{"formula": "monoclinic HfO₂", "sg": "#14", "case": "pair made of substitutional Sc on the Hf site and substitutional Sn on the Hf site, charge 0, spin 1/2, about C1 symmetry, nucleus: Hf with 7 O at 2.04 to 2.23 Å, 2.23 Å from the atom with the most spin", "xc": "DD-PBE0 on HSE06 geometries", "remark": "the isotropic part lacks core polarization", "A_iso(¹⁷⁷Hf) [MHz]": -14.1, "¹⁷⁷Hf dipolar HFC A_dip (A∥ = A_iso + 2A_dip) [MHz]": -0.66}